First-principles data

formula, symmetry, system, method, remark, result
O vacancy near the SiO2/4H-SiC interface on the polar basal-plane faces, -, "3.1 Å into the amorphous SiO2 from interface 1, the Si face, (0001), of 4H-SiC against SiO2, total charge 0, reaction: Si-Si + HF → Si-F + H-Si", RPBE, one path at one site in one model; not checked against measurements, Ea (forward) 0.53 eV; energy of the transition state relative to the final state 2.28 eV; reaction energy -1.75 eV
reactant complex of the gas-phase ligand exchange Ti(N(CH3)2)2Cl2 + Al(CH3)3 → Ti(N(CH3)2)(CH3)Cl2 + Al(N(CH3)2)(CH3)2, -, singlet state, PW6B95-D3(BJ)//ωB97X-D3(BJ), not checked against measurements, enthalpy relative to the separated reactants at 298 K -77.6 kJ mol⁻¹
solid Hf(C6H6NO)2(OiPr)2 (C6H6NO has SMILES Cc1cccc([O-])n1), -, "molecular solid in P21/c, primitive cell of 8 formula units, assumed to pack like the corresponding titanium compound", r2SCAN-D4//rev-vdW-DF2, the same calculation in rev-vdW-DF2 missed its lab check on differences between like compounds, "static energy of sublimation ΔE_sub, phonons and molecular vibrations excluded 122.1 kJ mol⁻¹; enthalpy of sublimation at 298 K, estimated as the static sublimation energy minus 2RT 117.2 kJ mol⁻¹; ΔE_disp (D4 part of the static sublimation energy) 77.1 kJ mol⁻¹"
low-density amorphous InGaZnO4 (5.24 g/cm³), -, "Ga atom (bonded to 4 O; 3.53 Å from the defect) at an O vacancy with one H 2.4 Å away (charge -1; as H on metal; the missing O was bonded to 1 Ga and 2 Zn; the metals nearest to the vacant site are Zn at 1.5 Å, Ga at 1.6 Å, Zn at 1.6 Å, Zn at 3.5 Å and Ga at 3.6 Å)", r2SCAN meta-GGA, "such values missed their lab check; a learned potential made the glass; metals trap two of the electrons, and in HSE06 such forms are almost never as stable as charge +1", ⁷¹Ga C_Q 15.0 MHz; electric field gradient asymmetry parameter 0.57
[Cd(C3H3O4)(H2O)5]+ (solvent: water), -, "octahedral, singlet, ligand bound by 1 carboxyl O, protonated at carboxyl O; ligand, in any protonation state: malonate", ωB97M-V/SMD//B3LYP-D4 with no outer waters, -, Wiberg bond index between Cd and the carboxyl O of the ligand 0.13; smallest WBI between Cd and a coordinated water molecule 0.10; largest Cd–water Wiberg bond order 0.11
the reaction HCOOH* → HCOO* + H* on Ru(0001) precovered with 1.3 chd per nm², -, "1.59 nm² cell, chd: 1,3-cyclohexadiene", optB88-vdW//rev-vdW-DF2, not checked against measurements; the search may have missed a lower arrangement of the layer, "energy change of the surface reaction, each species adsorbed on its own -1.14 eV"
Mo3Al, Pm-3n, "Pt on Mo's site, rich limits set by the pure elements or spontaneous vacancies, ignoring other compounds", r2SCAN meta-GGA, not checked against measurements, "solution energy of Pt under Mo-rich conditions, relative to bulk Pt 0.31 eV; solution energy of Pt under Al-rich conditions, relative to bulk Pt -0.04 eV"
Ge (germanium), -, "substitutional Cu impurity (Cu_Ge), at the experimental lattice constants, 0 charge state, spin-1/2, near-Cs symmetry", DD-PBE0 on HSE06 geometries, probably depends on the cell's size; sensitive to the k-mesh, sum of Cu atomic spin populations 0.11 electrons; sum of Ge atomic spin populations 0.89 electrons
amorphous In-Ga-Zn oxide (In:Ga:Zn = 1:4:1), -, "O atom (bonded to 1 In and 2 Ga; 2.63 Å from the defect) at interstitial H (charge -1; as H on metal; nearest metals In at 1.9 Å, In at 2.1 Å, Ga at 2.8 Å, In at 3.0 Å and Ga at 3.0 Å)", LAK on r2SCAN geometries, such values missed their lab check; a learned potential made the glass; usually not the lowest form at this charge, C_Q(¹⁷O) 5.42 MHz
4H-silicon carbide, "P63mc, #186", "N at an interstitial site (N_i), 4H host, 1×10²⁰ defects per cm³ in charge state -1, scattering by free electrons and holes omitted", PBEsol (partly with r2SCAN force constants) + T-matrix and Boltzmann transport, "the same calculation in r2SCAN missed its lab check on dopants that give free carriers; the defect's scattering is probably a little low; from a small supercell, whose images affect the defect strongly", average phonon-defect scattering rate at 2 THz 1.7 ns⁻¹; average phonon-defect scattering rate at 3 THz 28 ns⁻¹; average phonon-defect scattering rate at 4 THz 230 ns⁻¹; average phonon-defect scattering rate at 6 THz 58 ns⁻¹; average phonon-defect scattering rate at 8 THz 100 ns⁻¹; average phonon-defect scattering rate at 12 THz 83 ns⁻¹
gaseous TiHF3, -, name: trifluorohydridotitanium, binary-encounter-Bethe (BEB) theory on G0W0 levels//ωB97X-D3(BJ), not checked against measurements, total electron-impact ionization cross section Q_ion(200 eV) 6.45 Å²; total electron-impact ionization cross section Q_ion(500 eV) 4.26 Å²; total electron-impact ionization cross section Q_ion(1000 eV) 2.71 Å²
a-In-Zn-O (cation ratio In:Zn = 1:2), -, "In atom (bonded to 5 O; 2.95 Å from the defect) at an O vacancy (charge +2; the missing O was bonded to 2 In and 2 Zn; nearest metals Zn at 2.3 Å, Zn at 2.3 Å, In at 2.7 Å, In at 3.0 Å and Zn at 3.0 Å)", r2SCAN meta-GGA, "such values missed their lab check, which had only other elements; a learned potential made the glass", ¹¹⁵In nuclear quadrupole coupling constant (C_Q) -146 MHz; electric field gradient asymmetry parameter 0.75
"hydrogen-passivated (2×1) reconstruction of the germanium (001) surface, outside the reaction site", -, "reaction SbH3(g) → SbH2* + H* (dissociative adsorption; SbH2 goes to the Sn atom and H to the Ge atom) at the two atoms of one dimer (bare Ge and bare Sn), 2.56 nm² supercell", r2SCAN+rVV10, this method missed its lab check on barriers; one fragment hasn't reached its own site, activation barrier relative to the adsorbed state 0.47 eV; apparent barrier referenced to separated reactants -0.33 eV
amorphous In-Ga oxide (In:Ga = 1:1), -, "O atom (bonded to 4 In; 3.56 Å from the defect) at an O vacancy holding one H (charge -1; as H on metal; the missing O was bonded to 4 In; nearest metals In at 2.0 Å, In at 2.1 Å, In at 2.3 Å, In at 2.4 Å and In at 3.8 Å)", r2SCAN meta-GGA, "not checked against measurements; a learned potential made the glass; it may ionize in a larger cell; metals trap two of the electrons, and in HSE06 such forms are almost never as stable as charge +1; without the cell's charged background, about 0.2 eV higher per unit of positive charge; with the core hole its sign may differ", "initial-state O 1s core-level binding energy shift relative to the O average in the defect-free film 0.20 eV; initial-state contribution to the O 1s binding energy shift, referenced to the same atom with no defect present -0.03 eV"
"H-transfer step from adsorbed BH3 to the Rh(100) surface, BH3* → BH2* + H*", -, -, rev-vdW-DF2, this method missed its lab check, barrier height from the adsorbed reactant to the transition state 0.04 eV; ETS relative to the gas-phase reactant -2.83 eV
"splitting of surface-bound COOH into surface-bound CO2 and one hydrogen adatom on the silicon/titanium-terminated (131) face of C54 TiSi2 (a-axis shortest, c-axis longest)", -, -, harmonic transition-state theory on r2SCAN+rVV10//rev-vdW-DF2, the same calculation in rev-vdW-DF2 missed its lab check on barriers, "log10 of the forward rate constant in s⁻¹ at 200 °C 9.5; log10 of the forward rate constant in s⁻¹ at 300 °C 10.1; log10 of the forward rate constant in s⁻¹ at 400 °C 10.5; lg(k_rev/s⁻¹) at 300 °C, site-normalised, unit coverages 4.4"
monoclinic hafnium dioxide, "P21/c, #14", "S–Zr complex (S_O–Zr_Hf), charge -1, spin 1/2, on the O site with 3 Hf at a mean 2.08 Å, about C1 symmetry, nucleus: Hf with 7 O at 2.05 to 2.26 Å, 5.6 Å from the atom with the most spin", HSE06 hybrid DFT, -, atomic spin population (Voronoi partitioning) 0.002 electrons; atomic d spin population ρd (PAW sphere) 0.002 electrons
"NH2/NH-terminated β-Si3N4(0001) (6.0 NH2/nm², 6.0 NH/nm²)", -, "etch step (*N)SnF3 + HF(g) + H2O(g) → *NH + H2O(g) + SnF4(g) (HF breaking the last Sn-N back bond, with H2O as the proton's relay; once the site has reacted with 2 HF; Sn in place of the reacting Si atom; the site also has a dative bond to *NH; the site also has a dative bond to *NH2), cell area 1.50 nm²", rev-vdW-DF2//r2SCAN+rVV10, r2SCAN+rVV10 missed its lab check on barriers; a higher saddle may lie on the way; a proton is already shared or passed in the adsorbed state; the saddle covers only part of the step, activation barrier relative to the adsorbed reactants 1.54 eV
wurtzite ZnS with Cd on 33.3% of the cation sites, -, "stress-free, one quasi-random Zn32Cd16S48 cell, single domain", DFT (PBEsol), not checked against measurements, "33 component of the piezoelectric stress tensor e 0.27 C/m²; 31 component of the piezoelectric stress tensor e -0.19 C/m²; 15 component of the piezoelectric stress tensor e -0.13 C/m²; e31,f piezoelectric coefficient of a substrate-clamped film -0.29 C/m²"
the reactant complex of the gas-phase ligand exchange WOF4 + SiH(CH3)3 → WH(O)F3 + SiF(CH3)3, -, singlet, ωB97X-D3(BJ), -, S − S(separated reactants) at 298 K and 1 bar -149.0 J/(mol K); Hirshfeld charge of the first reactant fragment -0.12 e
cubic Y2O3, Ia-3, "Bi on Y's site, charge +1, spin 1/2, on the Y site with 6 O at a mean 2.28 Å, about S6 symmetry, nucleus: Y with 6 O at 2.28 to 2.30 Å, 5.31 Å from the atom with the most spin, mean of 6 alike", HSE06 hybrid DFT, this charge is never the stable one; the isotropic part lacks core polarization, smallest-magnitude principal component of A(⁸⁹Y) -0.73 MHz; yttrium-89 principal hyperfine coupling of intermediate magnitude -0.78 MHz; largest-magnitude principal component of A(⁸⁹Y) -0.91 MHz
one additional H atom incorporated in an amorphous W36Si14N50 matrix, -, "zero-point energy omitted, average of the model structures", PBEsol on rescaled r2SCAN geometries, not checked against measurements; for H in metallic glasses such barriers are mostly above the measured ones; a learned potential made the glass, per-atom permeation barrier relative to gaseous H2 0.96 eV
"hydroxylated monoclinic ZrO2(-111), with 4.5 bridging OH per nm²", -, "surface Zr atom (bonded to 6 O; 1.8 Å below the adsorbate-free surface's top heavy atom) beside intact adsorbed Ta(NMe2)5, coverage 0.75 per nm²", HSE06 ΔSCF on r2SCAN+rVV10 geometries, "its lab check passed, but had no case like this; its calibration, in a metal, may not carry over; at best metastable, as a reacted form is lower; a bond of the surface opens; less sure, as electrons probably drifted into a level that the hole pulls down; less sure for a transition metal in a compound", "Zr 3d5/2 binding energy (referenced to the vacuum level of the adsorbate-free surface, calibrated to one measured line) 186.17 eV"
the gas-phase dissociative ionization e⁻ + Mn(CF3)(CO)4 → Mn(CO)4⁺ + CF3 + 2 e⁻, -, -, r2SCAN-D4//ωB97X-D3(BJ), not checked against measurements; a ground state's spin is unsure, thermochemical threshold at 0 K 10.51 eV
CdTe (cadmium telluride), -, "N-on-Te substitution (N_Te), using elemental reference phases for the atomic chemical potentials", rev-vdW-DF2 with HSE06 band edges, not checked against measurements, midgap formation energy 2.53 eV; q minimizing the formation energy E_f(q) at EF = Eg/2 above the VBM -1 e
a-In–Ga–Zn–O with cation ratio In:Ga:Zn = 2:1:2, -, "O atom (bonded to 2 In and 1 Zn; to 2 In, 1 Ga and 1 Zn without the defect; 3.42 Å from the defect) at interstitial H (charge -1; as a hydroxyl; nearest metals In at 2.6 Å, In at 2.7 Å, Ga at 2.7 Å, In at 2.8 Å and In at 3.0 Å)", HSE06 on r2SCAN geometries, "such values missed their lab check; a learned potential made the glass; it may ionize in a larger cell; metals trap two of the electrons, and in HSE06 such forms are almost never as stable as charge +1; includes a lasting rearrangement of the glass", C_Q(¹⁷O) 4.72 MHz
amorphous In-Ga oxide (In:Ga = 2:1), -, "In atom (bonded to 6 O at 2.10 to 2.33 Å), defect-free, quenched sample 4", r2SCAN with semicore states, "such values missed their lab check, which had only other elements; a learned potential made the glass", ¹¹⁵In nuclear quadrupole coupling constant (C_Q) -160 MHz
Re, P63/mmc, dissolved Zr, optB86b-vdW on r2SCAN geometries, the same calculation in r2SCAN missed its lab check on differences between solutes, "activation energy for vacancy-mediated diffusion at equilibrium, referenced to the most stable site 4.45 eV"
hexagonal Ti3SiC2 (titanium silicocarbide), "P63/mmc, #194", "oxygen trapped by the carbon vacancy, O coordination: 6 Ti, incl. E_f(V_C) vs. elemental C, O source: H2O, H2 released", r2SCAN+rVV10 on rescaled r2SCAN geometries, not checked against measurements, dissolution energy neglecting zero-point vibrations -1.12 eV; energy of solution corrected for zero-point vibrations using r2SCAN frequencies -1.34 eV
a-In–Ga–Zn–O with cation ratio In:Ga:Zn = 1:1:2, -, "O atom (bonded to 1 In, 1 Ga and 2 Zn; 3.81 Å from the defect) at interstitial H (charge -1; as a hydroxyl; nearest metals Zn at 2.4 Å, Zn at 2.5 Å, Zn at 2.6 Å, Zn at 2.7 Å and In at 2.8 Å)", LAK on r2SCAN geometries, "such values missed their lab check; a learned potential made the glass; it may ionize in a larger cell; metals trap two of the electrons, and in HSE06 such forms are almost never as stable as charge +1", C_Q(¹⁷O) -2.01 MHz
Q³ α-cristobalite SiO2(101) surface (4.9 SiOH nm⁻²), -, "band of the bend of OH bonded to Si (mixed with the Si-O stretch of O bonded to Mo and Si; 2 modes per cell) at the reacting site before the step O-Mo(NMe2)3* → O-MoH(NMe2)2* + MeN=CH2 (earlier: Mo(NMe2)4 binds at O-H and loses NMe2 as HNMe2), 1.6 nm² surface cell", rev-vdW-DF2, such values missed their lab check in r2SCAN+rVV10, intensity-weighted band center in the harmonic approximation 1019 cm-1
BP (F-43m) with O on 1.56% of the P sites (6.7×10²⁰ cm⁻³), -, "periodic array of neutral dopants, at the undoped r2SCAN lattice, site symmetry 3m, no spin-orbit coupling", LAK on r2SCAN geometries, not checked against measurements, "doping-induced shift of the lowest sublevel of the split Ec (minority spin, ↓) -0.081 eV; spectral weight of the lowest component of the split conduction band minimum in the minority-spin channel 57 %; ΔE_CBM (doped − undoped, 2nd-lowest sublevel, minority spin) 0.114 eV; spectral weight of the second-lowest CBM-derived level (minority spin) 31 %; third-lowest conduction band edge sublevel shift on doping (minority spin) 0.389 eV; w3 of the split conduction band minimum (minority spin) 10 %"